Q: What does RPBE//rev-vdW-DF2 give for the reaction of adsorbed cyclo[CCH(O)CH$_{2}$CH$_{2}$CCHCH$_{2}$CH$_{2}$] with adsorbed O to adsorbed cyclo[CCCH$_{2}$CH$_{2}$CCH(O)CH$_{2}$CH$_{2}$] and OH on Ir(100)?
A: The activation barrier from the separately adsorbed reactants is 1.14 eV.

Task: estimate the rev-vdW-DF2 result for the surface reaction HCOOH* → COOH* + H* over Ru(10-15) at a chd coverage of 1.2 per nm² (1.69 nm² cell, chd: 1,3-cyclohexadiene) (remark: not checked against measurements).
Answer: reaction energy (each species adsorbed separately) -0.65 eV

Task: estimate the HSE06 on r2SCAN geometries result for a Zn atom (bonded to 4 O; 3.65 Å from the defect) at interstitial H (charge +1; as a hydroxyl; nearest metals Ga at 2.4 Å, Ga at 2.5 Å, Ga at 2.9 Å, Ga at 3.0 Å and Ga at 3.0 Å) in non-crystalline Ga-Zn oxide of metal composition Ga:Zn = 5:1 (remark: such values missed their lab check; a learned potential made the glass).
Answer: quadrupole coupling C_Q of ⁶⁷Zn -21.1 MHz

Q: What does rev-vdW-DF2 give for Al(CH3CH(CH2)CH3)Cl adsorbed on Al/Cu-terminated θ-CuAl2(101) (remark: this method missed its lab check)?
A: The formation energy (against Al(s), CH4(g), HCl(g) and H2(g)) is 0.42 eV.

Q: What does DD-PBE0 on HSE06 geometries give for a complex of a substitutional Nb impurity at the Sn site and a Sn vacancy defect (Nb$_{\mathrm{Sn}}$–Vac$_{\mathrm{Sn}}$) in rutile SnO$_{2}$ in P4$_{2}$/mnm, #136 (charge -2, spin 1/2, about C1 symmetry, nucleus: Sn with 6 O at 2.04 to 2.08 Å, 3.98 Å from the atom with the most spin) (remark: the isotropic part lacks core polarization)?
A: The isotropic ¹¹⁹Sn hyperfine coupling a is 20.5 MHz and the axial ¹¹⁹Sn hyperfine coupling b (A∥ = a + 2b) is -0.33 MHz.

Q: What does DD-r2SCAN give for a complex of a substitutional La impurity at the Zr site and an O vacancy defect (La$_{\mathrm{Zr}}$–Vac$_{\mathrm{O}}$) in HfZrO$_{4}$ in Pc, #7 (on the O sublattice with 1 Hf and 2 Zr neighbours, average bond length 2.11 Å, total magnetization 0 μB for q = +1 and 1 μB for q = 0) (remark: the host also self-traps holes; such values missed their lab check)?
A: The emission width at 0 K (hole capture at charge 0) is 0.51 eV.

Q: What does RPBE on r2SCAN+rVV10 geometries give for a shorted parallel-plate capacitor made of (0001)-oriented WZ Al$_{0.67}$Sc$_{0.33}$N and (111)-oriented, titanium-terminated TiN electrodes (8 cation planes thick, ordered alloy with zigzag chains of the rarer cation, rock-salt TiN strained to fit the film, abrupt single-domain model, polarized from bottom to top, with one added H atom in the layer of cation plane 7 from the bottom, one per 55 Å², neutral cell) (remark: not checked against measurements; the electrode is strained by up to 5.6%)?
A: The formation energy of the added H (relative to H2 at 0 K, uncorrected) is 0.93 eV.

Task: estimate the HSE06 on r2SCAN geometries result for an In atom (neighbours O at 2.03, 2.03, 2.13, 2.14 and 2.63 Å; nearest metal In at 3.36 Å; 5.6 Å from the defect) at an O vacancy holding one H (charge 0; as H on metal; the missing O was bonded to 2 Ga and 1 Zn; nearest metals Ga at 1.8 Å, Ga at 1.8 Å, In at 3.0 Å, Zn at 3.1 Å and Zn at 4.0 Å) in reduced-density amorphous InGaZnO$_{4}$ (ρ = 5.24 g cm⁻³) (remark: not checked against measurements; a learned potential made the glass; this method's Ga and In couplings were 30 to 70% too small in two measured radicals; the isotropic part lacks core polarization; this form is never the stable one in HSE06).
Answer: isotropic ¹¹⁵In hyperfine coupling 37.1 MHz, principal ¹¹⁵In hyperfine value (smallest in size) 35.8 MHz, principal ¹¹⁵In hyperfine value (middle in size) 36.5 MHz and principal ¹¹⁵In hyperfine value (largest in size) 38.9 MHz

Task: estimate the r2SCAN+rVV10 on rescaled r2SCAN geometries result for Br trapped at a vacancy of W in WN in Pm-3m, #221 (V_W-trapped Br, 3 W/7 N coordination, host N relaxed away from lattice sites, V_W formation counted, Br delivered by HBr with H$_{2}$ evolved, pure W reference) (remark: not checked against measurements).
Answer: solution energy (without zero-point energy) 5.17 eV and solution energy (with zero-point energy from r2SCAN) 5.19 eV

Q: What does BEEF-vdW on rev-vdW-DF2 geometries give for an ordered monolayer of the alkene C13H24 (Si-H* + R-CH=CH2 → Si-CH2CH2R*, R = undec-10-enyl) on (111)-oriented silicon passivated with one hydrogen atom on each topmost atom (packing density 3.13 molecules/nm², 2 per supercell) (remark: not checked against measurements)?
A: The reaction energy per molecule (from the uncoated surface and the gas, negative if favourable) is -1.83 eV.

Q: What does PBEsol on HSE06 geometries give for a substitutional Cd impurity at the Al site (Cd$_{\mathrm{Al}}$) in wurtzite AlN (charge 0, spin 1/2, about C3v symmetry, nucleus: Al with 4 N at 1.87 to 1.90 Å, 1.9 Å from the atom with the most spin, mean of 3 alike)?
A: The quadrupole coupling eQVzz/h of ²⁷Al is 4.35 MHz and the net spin on the atom (in its Voronoi cell) is 0.000 electrons.

Q: What does LAK ΔSCF on r2SCAN geometries give for an O atom (neighbours Ga at 1.84 Å (which has 4 O), Ga at 1.93 Å (5 O), Zn at 2.02 Å (4 O); 2.47 Å from the defect) at an O vacancy with one H 2.4 Å away (charge -1; as H on metal; the missing O was bonded to 1 Ga and 2 Zn; the metals nearest to the vacant site are Ga at 1.4 Å, Zn at 1.6 Å, Zn at 1.7 Å, Ga at 3.3 Å and Ga at 3.4 Å) in non-crystalline Ga-Zn oxide of metal composition Ga:Zn = 1:1 (remark: not checked against measurements; a learned potential made the glass; metals trap two of the electrons; without the cell's charged background, about 0.2 eV higher per unit of positive charge)?
A: The core-level O 1s binding-energy shift (relative to its element's mean in the defect-free film) is -0.77 eV.

Q: What does B3LYP-D4/C-PCM give for Al(OH)$_{2}$(H$_{2}$O)–NH$_{2}$ in aqueous solution (starting structure, before any attack on the bond at the dash)?
A: The Al-N distance (bond to the leaving group) is 1.962 Å.

Q: What does r²SCAN give for wurtzite AlN with Fe on 8.33% of the cation sites (stress-free, one quasi-random Al44Fe4N48 cell, lowest unconstrained path found for polarization reversal in 48 formula units) (remark: not checked against measurements)?
A: The switching barrier is 87.7 meV per formula unit.

Task: estimate the HSE06 result for interstitial O near the interface of orthorhombic HfO2(100) on amorphous SiO2 (1.2 Å into the amorphous SiO2 from interface 1, bonded to 2 O at charge +2, bonded to 1 Hf + 1 Si at charge -2) (remark: one site in one model; a metastable level; not converged with the cell's size; this method missed its lab check).
Answer: transition level above valence band of orthorhombic HfO2 (-1/-2) 2.25 eV, transition level below conduction band of orthorhombic HfO2 (-1/-2) 3.78 eV, transition level above valence band of amorphous SiO2 (-1/-2) 2.79 eV and transition level below conduction band of amorphous SiO2 (-1/-2) 4.68 eV

Task: estimate the HSE06 (relaxed in HSE06) result for the F-for-O substitution in amorphous In-Ga oxide with 2 In to every 1 Ga (O position with first-shell Ga at 1.87, 1.89 Å and In at 2.41, 2.47 Å in the undefected host, E$_{F}$ at the CB minimum, (1/2)F$_{2}$ and (1/2)O$_{2}$ as energy references) (remark: a learned potential made the glass; not checked against measurements; one site in one model; includes a lasting rearrangement of the glass).
Answer: formation energy (charge +1) -0.44 eV

Q: What does r²SCAN give for a Ga atom (bonded to 4 O; to 5 O without the defect; 3.87 Å from the defect) at an O vacancy (charge +2; the missing O was bonded to 3 Ga; nearest metals Ga at 2.1 Å, Ga at 2.5 Å, Ga at 2.8 Å, Ga at 3.1 Å and Ga at 3.2 Å) in non-crystalline In-Ga oxide of metal composition In:Ga = 1:5 (remark: not checked against measurements; a learned potential made the glass; without the cell's charged background, about 0.2 eV higher per unit of positive charge; with the core hole its sign may differ)?
A: The initial-state Ga 1s binding-energy shift (relative to its element's mean in the defect-free film) is 0.07 eV and the initial-state Ga 1s binding-energy shift (relative to the same atom without the defect) is -0.01 eV.

Q: What does r²SCAN give for interstitial Y in amorphous SiOCN containing 11% H (charge state +3, averaged over the lowest-energy site in each cell) (remark: the glass is a bond-switching model)?
A: The Bader charge of Y is 2.33 e and the net spin moment is 0.0 μB.

Task: estimate the HSE06 result for a V_O–H pair near the Al$_{2}$SiO$_{5}$/GaN(0001) heterointerface (a-Al$_{2}$SiO$_{5}$/GaN(0001) Ga-face, interface 1, 0.8 Å into the a-Al$_{2}$SiO$_{5}$) (remark: one site in one model).
Answer: net spin moment (charge state +1) 0.00 μB, length of the H atom's shortest bond, to Ga (charge state +1) 1.560 Å and intrinsic atomic orbital (IAO) charge of the H atom (charge state +1) -0.12 e

Task: estimate the r²SCAN result for a Ga atom (with a share of the trapped electrons; neighbours O at 1.87, 1.88 and 1.92 Å; nearest metal Ga at 2.39 Å; 1.69 Å from the defect) at an O vacancy (charge 0; the missing O was bonded to 2 Ga and 1 Zn; nearest metals Ga at 1.7 Å, Ga at 1.7 Å, Zn at 2.8 Å, Ga at 3.2 Å and Ga at 3.3 Å) in In-Ga-Zn oxide (amorphous, 1:3:2 metal atomic ratio) (remark: a learned potential made the glass).
Answer: gain of s electrons in the atom's sphere (relative to the same atom without the defect) 0.10

Q: What does r2SCAN+rVV10 give for the band of the up-and-down vibration of H bonded to three Rh (one mode per cell) at the reacting site before the step Et* + H* → C2H6 (earlier: C2H6 dissociates at a bond to H) on bare Rh(111) surface (1.0 nm² surface cell) (remark: not checked against measurements)?
A: The infrared intensity (per cell, field normal to the surface) is 0.0 km/mol.

Task: estimate the PBE0-D3(BJ)/SMD//B3LYP-D4 result for the aqueous cleavage of the B-N bond of B(NH2)2-NHB(NH2)2 (a cluster model of boron nitride) by F⁻ (3 further explicit waters, etchant at 1 mol/L, associative path) (remark: this method missed its lab check).
Answer: Gibbs energy barrier at 25 °C (largest rise from the reactants or any minimum reached first) 118.4 kJ/mol and log10 of the Eyring rate per bond in s⁻¹ (25 °C, 1 mol/L of etchant) -7.9

Task: estimate the PBEsol on r2SCAN+rVV10 geometries result for perovskite GdScO3 ((110) film at 0% biaxial strain, space group P-1, pseudocubic axes a ≤ b) (remark: not checked against measurements).
Answer: mean Born effective charge of Gd along a 4.05 e, mean Born effective charge of Gd along b 3.51 e, mean Born effective charge of Gd along c 4.05 e, mean Born effective charge of Sc along a 4.09 e, mean Born effective charge of Sc along b 3.94 e and mean Born effective charge of Sc along c 4.09 e

Task: estimate the HSE06 ΔSCF result for an Al atom (bonded to 1 F at 1.67 Å and 3 N at 1.86 to 1.89 Å; bonded to the added F; 0.9 Å into the Al0.25Ga0.75N from the interface at the metal face (0001) of Al0.25Ga0.75N) at a Ga dangling bond (backed by three N) with added F (charge 0; at the interface at the metal face (0001) of Al0.25Ga0.75N) in a stack of polar-oriented Al$_{0.25}$Ga$_{0.75}$N with SiO$_{2}$ overlayers (remark: atoms' shifts narrowly missed their lab check; one small model of the interface; the passivant doesn't stay bonded at the defect; the defect has rebonded away from its first site; the frozen core made Al's shifts 12% off in test molecules).
Answer: core-level Al 2p binding-energy shift (relative to the mean line inside the Al0.25Ga0.75N without the defect) -0.41 eV